When PtSnF6 (C2/m) (at 300 K) is calculated with r2SCAN+rVV10, the frequency below which heat is carried in 100 nm grains (50%) is 50 cm-1 and the frequency below which heat is carried in 100 nm grains (90%) is 201 cm-1.